Calculated properties

Compound  Symmetry  System  Functional  Remark  Result
Ta2WMo2Si3  C2/c  Ti atom occupying a Ta lattice site, on 1 of 8 sublattice sites  hybrid DFT (HSE06)  -  density of states within about 0.4 eV of the Fermi level 0.366 states/eV per atom
calcium diantimonide  Fddd  Ga atom occupying a Sb lattice site (next to 4 Ca and 8 Sb), on 1 of 16 sublattice sites  HSE12s  doubtful  density of states within about 0.4 eV of the Fermi level 0.271 states/eV per atom
TiMoS2Se2  Pm  I atom occupying a S lattice site (site 3 of 4), with 25% iodine  DFT (r2SCAN)  -  density of states within about 0.4 eV of the Fermi level 0.581 states/eV per atom
Ca2MgCu4Si3  C222  La atom occupying a Ca lattice site, on 1 of 6 sublattice sites  HISS  -  density of states within about 0.4 eV of the Fermi level 0.316 states/eV per atom
NiPS  Pca21  neutral vacancy on the Ni sublattice, calculated in a cell of 24 atoms  DFT (r2SCAN)  -  density of states within about 0.4 eV of the Fermi level 0.447 states/eV per atom
BaMnRhP2  I-4m2  -  HSEsol  -  density of states within about 0.4 eV of the Fermi level 0.338 states/eV per atom
MnGaGe  P4/nmm  Cd atom occupying a Mn lattice site, on 1 of 8 sublattice sites  DFT (r2SCAN)  -  density of states within about 0.4 eV of the Fermi level 0.401 states/eV per atom; spin polarisation near the Fermi level -25.54 %; net spin moment of the cell 22.97 μB; largest spin moment on one atom 3.549 μB
Ag6GaAl  P4/mmm  Mg atom occupying an Ag lattice site (next to 8 Ag and 4 Ga), on 1 of 24 sublattice sites  DFT (r2SCAN)  -  density of states within about 0.4 eV of the Fermi level 0.292 states/eV per atom
Ru2Rh3Co5  P3m1  Ni atom occupying a Ru lattice site (site 2 of 2), with 16.7% nickel  DFT (r2SCAN)  -  density of states within about 0.4 eV of the Fermi level 0.959 states/eV per atom; spin polarisation near the Fermi level -25.82 %; net spin moment of the cell 34.08 μB; largest spin moment on one atom 2.061 μB
A15 W3Si  -  Ge atom occupying a Si lattice site, with 12.5% germanium  hybrid DFT (HSE06)  -  density of states within about 0.4 eV of the Fermi level 0.354 states/eV per atom
Zr2AuZn  I4/mmm  Mg atom occupying a Zn lattice site, on 1 of 8 sublattice sites  hybrid DFT (HSE06)  -  density of states within about 0.4 eV of the Fermi level 0.828 states/eV per atom
SrPtGa6  P4/mmm  -  r²SCAN+SOC  -  density of states within about 0.4 eV of the Fermi level 0.267 states/eV per atom
NbRu2Al  Fm-3m  Zn substituting for Ru, 1 in 16  rVV10  -  density of states within about 0.4 eV of the Fermi level 0.206 states/eV per atom
Zr2Ti2Zn2GaSi  C222  -  DFT (r2SCAN)  -  density of states within about 0.4 eV of the Fermi level 0.677 states/eV per atom
rock-salt ZrC  Fm-3m  Ge substituting for C, 1 in 16  DFT (r2SCAN)  -  density of states within about 0.4 eV of the Fermi level 0.149 states/eV per atom
Y2RuFe3  P63/mmc  -  HSEsol  -  density of states within about 0.4 eV of the Fermi level 0.510 states/eV per atom; spin polarisation near the Fermi level -39.00 %; largest spin moment on one atom 2.947 μB
WTiMo2Te8  P-6m2  Sb atom occupying a Te lattice site (site 1 of 4), on 1 of 24 sublattice sites  rVV10  -  density of states within about 0.4 eV of the Fermi level 0.403 states/eV per atom
Zr7TaC4N4  Pm  Hf atom occupying a Zr lattice site (site 3 of 7), on 1 of 21 sublattice sites  DFT (r2SCAN)  -  density of states within about 0.4 eV of the Fermi level 0.290 states/eV per atom
Sr2MgGa3Sn4  C222  neutral Sn vacancy (site 3 of 3), 30-atom cell  hybrid DFT (HSE06)  -  density of states within about 0.4 eV of the Fermi level 0.345 states/eV per atom
Mn4Al4SiGe3  I4mm  -  optPBE-vdW  -  density of states within about 0.4 eV of the Fermi level 0.525 states/eV per atom; spin polarisation near the Fermi level -42.79 %; largest spin moment on one atom 1.657 μB
LaTi2Ir2  I4/mmm  -  HISS  -  density of states within about 0.4 eV of the Fermi level 0.758 states/eV per atom
vanadium aluminium carbide MAX phase  P63/mmc  neutral N interstitial, calculated in a cell of 32 atoms  DFT (PBEsol)  -  density of states within about 0.4 eV of the Fermi level 0.539 states/eV per atom
ScTiCu4Al2  Fddd  -  hybrid DFT (HSE06)  -  density of states within about 0.4 eV of the Fermi level 0.244 states/eV per atom
Ru3Rh2Co5  P3m1  Ga atom occupying a Co lattice site (site 5 of 5), with 20% gallium  DFT (LDA)  doubtful  density of states within about 0.4 eV of the Fermi level 1.246 states/eV per atom; spin polarisation near the Fermi level 1.81 %; net spin moment of the cell 3.071 μB; largest spin moment on one atom 1.583 μB